ZnCo2MnO4 (space group #166) by r²SCAN+U+rVV10 -> density 6.33 g/cm³, energy above competing phases 33 meV/atom
NaPF6 (space group #36) by r2SCAN -> density 2.84 g/cm³, energy above competing phases 21 meV/atom, cohesive energy 4.16 eV/atom; vs measured: NaPF6 (Fm-3m): density 2.369 g/cm³ (298 K)
Bi4CuCoO8 (space group #81) by r2SCAN -> density 8.34 g/cm³, energy above competing phases 108 meV/atom, cohesive energy 4.02 eV/atom
Hf3TeSe6 (space group #11) by r²SCAN+rVV10 -> density 7.42 g/cm³, energy above competing phases 48 meV/atom, cohesive energy 5.22 eV/atom
TaPtGa (space group F-43m) by r2SCAN -> density 13.58 g/cm³, energy above competing phases -92 meV/atom, cohesive energy 6.18 eV/atom
Lu2O2(CN2) (space group #164) by r2SCAN -> density 7.65 g/cm³, energy above competing phases -46 meV/atom, cohesive energy 6.87 eV/atom
hemimorphite (Zn4Si2O7(OH)2·H2O) by PBE -> density 3.34 g/cm³, energy above competing phases 17 meV/atom, cohesive energy 4.41 eV/atom; vs measured: density 3.45 g/cm³ (hemimorphite, specific gravity)
Fe4Ni5Si3 (space group #44) by r2SCAN -> density 7.52 g/cm³, energy above competing phases 62 meV/atom, cohesive energy 4.97 eV/atom, states at Fermi level 0.52 per eV per atom
As2Te3 (space group #164) by r²SCAN+D4 -> density 6.16 g/cm³, energy above competing phases 21 meV/atom; vs measured: As2Te3 (C2/m): density 6 g/cm³ (300 K)
VCl4 (space group #23) by r²SCAN+U+rVV10 -> density 2.29 g/cm³, energy above competing phases 14 meV/atom
Y3Rh8B8 (space group #21) by PBE -> density 6.88 g/cm³, energy above competing phases 128 meV/atom, cohesive energy 6.25 eV/atom, states at Fermi level 0.34 per eV per atom
Rb2FeF4 (space group #139) by PBEsol -> density 4.21 g/cm³
L12 TiNi3 (space group #221) by r2SCAN -> density 8.16 g/cm³, cohesive energy 5.11 eV/atom, states at Fermi level 0.18 per eV per atom
EuSiN2 (space group #14) by r2SCAN -> density 6.41 g/cm³, cohesive energy 5.49 eV/atom
KPdCrF6 (space group R3) by r²SCAN+U -> density 3.86 g/cm³, energy above competing phases 32 meV/atom
CaBi2Te2S2 (space group #166) by rev-vdW-DF2 -> density 6.31 g/cm³, energy above competing phases 20 meV/atom